First-principles data

When ZrNbTa2Si4 (Pmmm) is calculated with LDA, the density of states within about 0.2 eV of the Fermi energy is 0.442 states/eV per atom.